DFT results

compound, space group, method, formation energy [eV per atom]
Ca7Mg4CdO12, P3m1, PBE0, -2.7